DFT results

With RPBE//rev-vdW-DF2, we obtain for *Si3H8 + *Br → *SiH3SiH2SiH2 + *HBr on tetragonal MoSi2(112), Si-terminated, with 6.5 Br/nm² preadsorbed (1.24 nm² surface supercell) (remark: the surface itself rearranges; the layer rearranges into a higher form than its reference, and a lower one may exist; the layer has a lower arrangement that the search missed; the barrier may be too high, as the path starts above the reactants' lowest state) a reverse activation barrier from the separately adsorbed products of 1.95 eV. With RPBE//rev-vdW-DF2, we obtain for SiH3Cl* → SiH3* + Cl* on Co/Si-terminated CoSi(100) with 1.9 Cp/nm² preadsorbed (1.56 nm² surface supercell) (remark: the barrier may be too high, as the path starts above the reactants' lowest state) a reverse activation barrier from the separately adsorbed products of 0.64 eV and an energy of the transition state relative to the gas-phase reactant of -0.13 eV. With optB88-vdW//rev-vdW-DF2, we obtain for bond scission in SiF4* yielding SiF3* + F* on Si-terminated Mo3Si(110) after adsorption of an additional 14.8 Si atoms nm⁻² (1.35 nm² surface supercell) (remark: the same calculation in rev-vdW-DF2 missed its lab check on clean surfaces' barriers; the surface itself rearranges; the layer rearranges into a higher form than its reference, and a lower one may exist; an adsorbed state may be short-lived; the layer has a lower arrangement that the search missed) a reverse activation barrier from the separately adsorbed products of 2.00 eV. With RPBE//rev-vdW-DF2, we obtain for the elementary step AlH(CH3)2* → Al(CH3)2* + H* on the Al termination of Al3Ta(110) at 17.9 nm⁻² Ta precoverage (1.4 nm² surface supercell) a reverse activation barrier from the separately adsorbed products of 0.68 eV, an energy of the transition state relative to the gas-phase reactant of -2.46 eV and an energy of the transition state less that on the clean surface, both relative to the gas of -1.90 eV. With r2SCAN+rVV10//rev-vdW-DF2, we obtain for the SiH4* → SiH3* + H* reaction on dmap-precovered (1.9 dmap/nm²) NiSi(111) with Ni/Si termination (1.54 nm² cell, dmap: 1-dimethylamino-2-propoxide) (remark: the same calculation in rev-vdW-DF2 missed its lab check on clean surfaces' barriers; the layer rearranges into a lower form than its reference; the layer has a lower arrangement that the search missed) a reverse activation barrier from the separately adsorbed products of 1.72 eV. With r2SCAN+rVV10//rev-vdW-DF2, we obtain for the reaction NH* → H* + N* on Al/Co-terminated CoAl(110) precovered with 14.3 Al per nm² (0.91 nm² surface supercell) (remark: the same calculation in rev-vdW-DF2 missed its lab check on clean surfaces' barriers; the surface itself rearranges; the slab's lower magnetic state isn't used) a reverse activation barrier from the separately adsorbed products of 1.77 eV. Calculations on Si3H8* scission to SiH3SiHSiH3* + H* over Ni-terminated δ-phase Ni2Si (100) (lattice axes b < a < c) carrying 5.7 preadsorbed CO per nm² (1.05 nm² surface supercell) with RPBE//rev-vdW-DF2 (remark: the layer rearranges into a higher form than its reference, and a lower one may exist; an adsorbate has partly split) yield a reverse activation barrier from the separately adsorbed products of 0.58 eV. Calculations on the reaction Si2H6* + Cl* → SiH3SiH2* + HCl* on Si-terminated PtSi(011) (axes b < a < c) precovered with 6.3 Cl per nm² (1.58 nm² cell) with rev-vdW-DF2 (remark: this method missed its lab check on clean surfaces' barriers; the barrier may be too high, as the path starts above the reactants' lowest state; the surface itself rearranges; the layer rearranges into a higher form than its reference, and a lower one may exist) yield a reverse activation barrier from the separately adsorbed products of 1.37 eV. With optB88-vdW//rev-vdW-DF2, we obtain for the reaction AlH(CH3)2* → AlH(CH3)* + CH3* on Al/Ir-terminated IrAl(110) precovered with 2.9 CH2CHCH2 per nm² (1.02 nm² cell) (remark: the same calculation in rev-vdW-DF2 missed its lab check on clean surfaces' barriers; a bond is so stretched that an adsorbate may be little more than its pieces; the barrier may be far too high, as the path may not begin at the reactant's lowest pose) a reverse activation barrier from the separately adsorbed products of 1.22 eV. Calculations on *Al(CH3)3 → *Al(CH3)2 + *CH3 on RhAl(110) (Al/Rh-terminated, Rh precoverage 15.8 nm⁻²) (1.01 nm² surface supercell) with rev-vdW-DF2 (remark: this method missed its lab check on clean surfaces' barriers; an adsorbed state may be short-lived; only an estimate, as no saddle converged; further bonds break past the saddle) yield a reverse activation barrier from the separately adsorbed products of 0.22 eV. With optB88-vdW//rev-vdW-DF2, we obtain for the surface step CH3OH* + F* → CH3O* + HF* on an Ir(211) slab carrying 12.8 preadsorbed F atoms per nm² (1.09 nm² surface supercell) (remark: the same calculation in rev-vdW-DF2 missed its lab check on clean surfaces' barriers; the layer rearranges into a higher form than its reference, and a lower one may exist; an adsorbed state may be short-lived; the top lies below the separated reactants or products) a reverse activation barrier from the separately adsorbed products of -0.11 eV. With r2SCAN+rVV10//rev-vdW-DF2, we obtain for the elementary step Si2H6* → SiH3SiH2* + H* on the Si termination of TaSi2(10-12) at 7.9 nm⁻² Br precoverage (1.53 nm² surface supercell) (remark: the same calculation in rev-vdW-DF2 missed its lab check on clean surfaces' barriers; the surface itself rearranges; an adsorbed state may be short-lived; the layer has a lower arrangement that the search missed; the saddle has no imaginary mode on a rigid slab; the layer rearranges into a higher form than its reference, and a lower one may exist; may include a further rebuilding of the surface; DFT didn't follow the whole path) a reverse activation barrier from the separately adsorbed products of 0.50 eV.